Simulation summary

reaction acac* → CH3C(O)CHC(CH2)O* + H* on Si-terminated PtSi(011) (axes b < a < c), acac: acetylacetonate by RPBE//rev-vdW-DF2 (remark: not checked against measurements) -> ΔE of reaction with adsorbates at infinite separation -0.26 eV
gas-phase dissociative electron attachment e⁻ + SiMe3(NCO) → SiMe3 + NCO⁻ by PBE0-D3(BJ)//ωB97X-D3(BJ) (remark: not checked against measurements) -> thermodynamic energy threshold E$_{thr}$ at 0 K 1.83 eV
amorphous oxide of Ga and Zn in the atomic ratio 1:5, O atom (of a hydroxyl; neighbours Zn at 1.92 Å (which has 4 O), Zn at 2.07 Å (4 O), Zn at 2.09 Å (4 O); H at 0.997 Å; 1.0 Å from the defect) at interstitial H (charge +1; as a hydroxyl; nearest metals Zn at 2.3 Å, Zn at 2.4 Å, Zn at 2.5 Å, Zn at 2.7 Å and Zn at 3.0 Å) by LAK ΔSCF on r2SCAN geometries (remark: a learned potential made the glass; without the cell's charged background, about 0.2 eV higher per unit of positive charge) -> XPS chemical shift ΔE$_{b}$ of the O 1s level relative to its mean in the defect-free film 1.79 eV
CH$_{3}$ loss from Si(CH$_{3}$)(OC(CH$_{3}$)(CHC(CH$_{3}$)(O)))* on Mo(110) to give SiOC(CH$_{3}$)(CHC(CH$_{3}$)(O))* and CH$_{3}$* by harmonic transition-state theory on RPBE//rev-vdW-DF2 -> log10 of the forward rate coefficient in s⁻¹ at 200 °C -2.7, log10 of the forward rate coefficient in s⁻¹ at 300 °C 0.0, log10 of the forward rate coefficient in s⁻¹ at 400 °C 1.9, lg(k$_{rev}$/s⁻¹) at 300 °C, site-normalised, unit coverages 4.7